LAK on r²SCAN geometries run on InGaZnO4 with an amorphous structure, O atom (bonded to 2 In and 2 Zn; 2.65 Å from the defect) at interstitial H (charge +1; as a hydroxyl; nearest metals Ga at 2.4 Å, Zn at 2.5 Å, Zn at 2.7 Å, Zn at 2.8 Å and Ga at 2.9 Å) (remark: such values missed their lab check; a learned potential made the glass; includes a lasting rearrangement of the glass; the sign means little, as η is near 1) finished: quadrupole coupling C_Q of ¹⁷O = -2.62 MHz